| Formula | Symmetry | System | Method | Computed E_gap [eV] |
|---|---|---|---|---|
| MgZnAl4O8 | F-43m | at 8 GPa | N12-SX | 7.07 |
| Hf2Sn3S4Se6 | P3m1 | +0.75% biaxial strain in the (0001) plane | rev-vdW-DF2 | 0.44 |